## a-InGaO (In:Ga = 3:1), O atom (bonded to 3 In; 2.55 Å from the defect) at an O vacancy holding two H (charge +2; as one H on metal and a hydroxyl; the missing O was bonded to 3 In and 1 Ga; nearest metals In at 2.1 Å, Ga at 2.2 Å, In at 2.2 Å, In at 2.5 Å and In at 3.4 Å)
HSE06 on r²SCAN geometries results
remark: such values missed their lab check; a learned potential made the glass
quadrupole coupling C_Q of ¹⁷O: 6.12 MHz